Computed values

optB88-vdW run on TaPd5Si (space group P4/mmm) finished: elastic constant C33 = 258.9 GPa, elastic constant C44 = 52.74 GPa, Poisson's ratio (Hill average) = 0.373, longitudinal speed of sound in a polycrystal = 4.733 km/s, transverse speed of sound in a polycrystal = 2.131 km/s, elastic Debye temperature = 285.9 K
PBEsol run on HfCr6P4 (space group P-6m2) finished: elastic constant C33 = 312.0 GPa, elastic constant C44 = 135.2 GPa, Poisson's ratio (Hill average) = 0.315, longitudinal speed of sound in a polycrystal = 6.976 km/s, transverse speed of sound in a polycrystal = 3.623 km/s, elastic Debye temperature = 525.9 K